Calculated properties

hydrogenated amorphous silicon carbide (SiC:H) with 42% H (modelled as Si40C44H60), reaction Si-Si + H2S → Si-SH + H-Si of one molecule with one Si-Si bond, at one 2.21 Å bond picked for a low transition state, with the attacked Si bonded to 1 H, 2 C and 1 Si, and the leaving Si to 3 C and 1 Si at angles of 88°, 100° and 115° to the bond / r2SCAN on r2SCAN+rVV10 geometries (remark: barely checked against measurements; the glass is a bond-switching model; other bonds change too; probably about 0.2 eV too low, to judge by coupled cluster on molecules; the attacked bond doesn't fully break) / transition-state energy (relative to the free gas and the empty glass) 1.48 eV / activation barrier (from the molecule's lowest state beside the bond) 1.09 eV
dried amorphous SiO2, with strained, exposed Si and 1.4 free OH per nm², reaction O-H* + SiH3(NiPr2) → O-SiH3* + HNiPr2 (first ligand exchange), lateral cell size 1.45 nm² / r2SCAN+rVV10 (remark: this method missed its lab check on barriers; one patch of a glass that a learned potential made) / transition-state energy (relative to the separated reactants) -0.64 eV / reverse barrier (from the adsorbed products) 0.87 eV / overall barrier (largest rise from any state to a later one, desorption included) 0.70 eV
SnO2 in non-crystalline form, reaction Sn-O + NH3 → Sn-NH2 + H-O of one molecule with one Sn-O bond, for one 2.01 Å Sn–O bond chosen for its low-energy transition state, attacked Sn coordinated by 6 O, leaving O by 3 Sn, Sn–O–Sn angles 132° and 138° to that bond / PBE0-D3(BJ) on r2SCAN+rVV10 geometries (remark: barely checked against measurements; a learned potential made the glass; other bonds change too; probably about 0.2 eV too low, to judge by coupled cluster on molecules; the search is unsure in glasses with a metal; the attacked bond doesn't fully break) / transition-state energy (relative to the free gas and the empty glass) -0.25 eV
amorphous HfSiO4, reaction Hf-O + H2S → Hf-SH + H-O of one molecule with one Hf-O bond, at one 1.97 Å bond picked for a low product, with the attacked Hf bonded to 6 O, and the leaving O to 2 Hf at an angle of 107° to the bond / r2SCAN on r2SCAN+rVV10 geometries (remark: barely checked against measurements; a learned potential made the glass; other bonds change too; probably about 0.2 eV too low, to judge by coupled cluster on molecules; the search is unsure in glasses with a metal; the attacked bond doesn't fully break) / transition-state energy (relative to the free gas and the empty glass) 0.25 eV